DFT results

r²SCAN+rVV10 run on silicon (100)-(2×1) with a single hydrogen on each dimer atom, after adsorbing 3.4 HF per square nanometre, 1.18 nm² cell (remark: a rebuilt layer, which a real surface needn't reach; from a provisional projection) finished: average ICOHP of the intact Si–Si back bonds before surface modification, for a lifted surface Si that binds 3 added F = -5.06 eV, average ICOHP of the intact back bonds to Si after modification, for a lifted surface Si atom bonded to 3 added F = -6.12 eV